DFT results

At the r2SCAN level, Co21Nb2B6 in Fm-3m shows a bulk modulus of 238 GPa. At the r2SCAN level, Co4Sr6O13 in Cmmm shows a bulk modulus of 118 GPa.